Q: What does r2SCAN+rVV10 give for LaGaSe2 (Pm) (at 600 K)?
A: The intragrain lattice thermal conductivity along a for a grain size of 100 nm is 1.4 W/m-K, the κ$_{L}$ ∥ b (within one 100 nm grain) is 1.4 W/m-K and the intragranular κ$_{lat}$ along the c axis (grain size 100 nm) is 1.5 W/m-K.

Task: estimate the r²SCAN result for LaHfSbO6 (P312) (at 600 K).
Answer: intragrain lattice thermal conductivity along a for a grain size of 100 nm 2.7 W/m-K, κ$_{L}$ ∥ b (within one 100 nm grain) 2.7 W/m-K and intragranular κ$_{lat}$ along the c axis (grain size 100 nm) 2.0 W/m-K